a shorted capacitor of polar (Pca21) HfO2 (001) between Rh(111) electrodes, 8 cation planes thick, fcc Rh strained to fit the film, abrupt single-domain model, polarization counted from cubic fluorite by r2SCAN+rVV10 (remark: not checked against measurements; the electrode is strained by up to 5.8%) → out-of-plane E-field in the film (negative if depolarizing) 4.0 MV/cm
a-InGaZnO (In:Ga:Zn = 1:3:2), O atom (neighbours Ga at 1.85 Å (which has 4 O), Ga at 1.88 Å (4 O), Zn at 1.96 Å (4 O); 3.54 Å from the defect) at an O vacancy (charge 0; the missing O was bonded to 1 Ga and 3 Zn; nearest metals Zn at 1.2 Å, Ga at 1.4 Å, Zn at 3.0 Å, Zn at 3.2 Å and Ga at 3.2 Å), 1 eV broadening, energy scale calibrated to ZnO's measured peak by LAK with a full core hole on r2SCAN geometries (remark: such values missed their lab check; a learned potential made the glass; includes a lasting rearrangement of the glass) → onset energy of the oxygen K-edge NEXAFS spectrum at the 0.25 Mb level 532.70 eV, centroid energy of the O K-edge absorption spectrum between 528 and 548 eV 538.57 eV, energy of the 1st of 2 peaks in the oxygen K-edge X-ray absorption spectrum 534.7 eV, energy position of oxygen K-edge XANES peak 2 of 2 542.8 eV
Si2H6 adsorbed on Si-terminated C54-TiSi2(111) precovered with 3.9 (Cp) per nm², 1.82 nm² cell by optB88-vdW//rev-vdW-DF2 (remark: the layer has a lower arrangement that the search missed; a rough estimate, and no saddle) → energy required to push the molecule through the adsorbed layer, relative to the gas 0.71 eV
hexagonal La$_{2}$O$_{3}$, Ge$_{\mathrm{La}}$-N$_{\mathrm{O}}$, charge +1, spin 1/2, on the O site with 4 La at a mean 2.39 Å, about C1 symmetry, nucleus: Ge with 3 O at 1.78 to 1.82 Å and 1 N at 1.83 Å, part of the defect, 1.83 Å from the atom with the most spin by DD-PBE0 on HSE06 geometries (remark: this charge is never the stable one; the isotropic part lacks core polarization) → ⁷³Ge Fermi contact hyperfine interaction 22.8 MHz, uniaxial part (A∥ − A$_{iso}$)/2 of the Ge-73 hyperfine tensor -0.60 MHz
(001)-oriented polar orthorhombic HfO$_{2}$ (space group Pca2_1) between short-circuited titanium-terminated TiN(111) electrodes, 8 cation planes thick, rock-salt TiN strained to fit the film, abrupt single-domain model, polarization counted from cubic fluorite, with 1/2 O removed and 1/2 F added for each outermost cation at its top interface, polarized away from the top interface by PBEsol on r2SCAN+rVV10 geometries (remark: the same calculation in HSE06 missed its lab check) → n-type Schottky barrier with polarisation pointing away from the interface 1.14 eV, φ$_{Bn}$ at the interface where P points from the film into the electrode 1.12 eV, p-type SBH (polarization away from the interface) 3.24 eV, hole barrier height for polarization directed toward the interface 3.27 eV
MgO [Fm$\bar{3}$m, #225], Fe$_{\mathrm{Mg}}$, charge +2, spin 2, about D4h symmetry, nucleus: Mg with 6 O at 2.06 to 2.16 Å, 4.25 Å from the atom with the most spin, mean of 2 alike by DFT-HSE06 → ²⁵Mg quadrupolar coupling constant C$_{Q}$ 2.05 MHz, quadrupole asymmetry parameter 0.00, ∫(ρ↑ − ρ↓) dV over the atom's Voronoi cell 0.006 electrons, l = 0 projected spin population in the atom's PAW sphere 0.001 electrons, integrated p spin density inside the atomic PAW sphere 0.001 electrons, d-orbital spin population in the atom's PAW sphere 0.001 electrons
clean a-Al$_{2}$O$_{3}$ slab, surface Al atom (bonded to 4 O; 2.4 Å below the adsorbate-free surface's top heavy atom) beside reacted InMe3 (split into C2H6In (on O) and CH3 (on Al)), coverage 0.90 per nm² by HSE06 ΔSCF on r2SCAN+rVV10 geometries (remark: its lab check passed, but had no case like this; one small patch, and a learned potential made the glass; other products may be lower) → ΔE$_{B}$(Al 2p3/2) relative to the substrate line 0.34 eV
Pt(111) with a quarter monolayer of O adsorbed at fcc hollows in a (2×2) pattern, Ru atom (in C8H10O2Ru; bonded to 6 C, and to O of the surface) of the adsorbed product of the step Ru(dmbd)(CO)3 → Ru(dmbd)(CO)2* + CO* (dmbd = 2,3-dimethylbutadiene), coverage 0.94 per nm² by PBEsol ΔSCF on r2SCAN+rVV10 geometries (remark: not checked against measurements; the program warned about the relaxation's electronic state; the product may have lower forms; less sure for a transition metal in a compound) → core-level Ru 3d5/2 binding-energy shift (relative to Ru bonded to 7 C in gaseous Ru(dmbd)(CO)3, after adding the adsorbate-free surface's work function) -0.93 eV
Ru(MeCp)2 adsorbed on Ru(0001) precovered with 7.5 NH per nm², 1.59 nm² cell by optB88-vdW//rev-vdW-DF2 (remark: the same calculation in rev-vdW-DF2 missed its lab check on clean surfaces; the layer has a lower arrangement that the search missed) → chemisorption or physisorption energy (negative if bound) -1.14 eV
gaseous GeMe2(vinyl), name: dimethyl(vinyl)germanium by binary-encounter-Bethe (BEB) theory on G0W0 levels//ωB97X-D3(BJ) (remark: not checked against measurements) → rate coefficient for ionization by electron impact (Maxwell–Boltzmann distribution, k_BT_e = 2 eV) 7.8e-16 m³/s, rate coefficient for ionization by electron impact (Maxwell–Boltzmann distribution, k_BT_e = 3 eV) 4.8e-15 m³/s, rate coefficient for ionization by electron impact (Maxwell–Boltzmann distribution, k_BT_e = 5 eV) 2.6e-14 m³/s, rate coefficient for ionization by electron impact (Maxwell–Boltzmann distribution, k_BT_e = 10 eV) 1.2e-13 m³/s
Al$_{3}$Ta [I4/mmm, #139], N$_{\mathrm{i}}$-Vac$_{\mathrm{Al}}$, vacancy on the 2b Al site, D022 structure by DFT-r2SCAN → relaxation volume V$_{rel}$ calculated with a supercell of 256 lattice sites 2.6 Å³, nearest defect atom–Al distance 1.98 Å, distance from the N defect atom to the center of the vacant site 1.93 Å, Bader charge of the N defect atom -2.29 e
CpH(ads) → Cp(ads) + H(ads) on Al-terminated Ni$_{2}$Al$_{3}$(10$\bar{1}$1) by harmonic transition-state theory on r2SCAN+rVV10//rev-vdW-DF2 (remark: the same calculation in rev-vdW-DF2 missed its lab check on barriers) → log10 of the rate constant of the forward reaction in s⁻¹ at 200 °C 6.1, log10 of the rate constant of the forward reaction in s⁻¹ at 300 °C 7.4, log10 of the rate constant of the forward reaction in s⁻¹ at 400 °C 8.3, log10 of the reverse rate constant in s⁻¹ at 300 °C, per site at unit coverages 5.1, reactive sticking coefficient at 300 °C (log10) 0.0
tetragonal PbTiO$_{3}$, Pd$_{\mathrm{Ti}}$, with the pure elements as reservoirs by r2SCAN with HSE06 band edges (remark: not checked against measurements) → formation energy with the Fermi level at midgap 9.02 eV, q minimizing the formation energy E$_{f}$(q) at E$_{F}$ = E$_{g}$/2 above the VBM -2 e
(100) surface of body-centred tetragonal (P42/mnm) GaN, bare, lowest termination found by r2SCAN+rVV10 (remark: not checked against measurements) → surface formation energy 1.49 J m-2
unpassivated Cu(111) surface, reaction MoF6 → MoF5* + F* (dissociative adsorption), 0.88 nm² cell by r2SCAN+rVV10 (remark: its electronic state is in doubt) → R(Mo-F) in the transition-state geometry, bond broken 2.67 Å, lower bound on the TS imaginary frequency 76 cm⁻¹
wurtzite AlN [P63mc], Be on Al's site next to Ti on Al's site, charge -1, spin 1/2, about Cs symmetry, nucleus: Al with 4 N at 1.87 to 1.92 Å, 3.26 Å from the atom with the most spin, mean of 2 alike by DFT-HSE06 (remark: the isotropic part lacks core polarization) → aluminum-27 A-tensor principal value closest to zero 9.40 MHz, aluminum-27 A-tensor principal value ranked second by magnitude 10.2 MHz, largest-magnitude principal component of A(²⁷Al) 12.7 MHz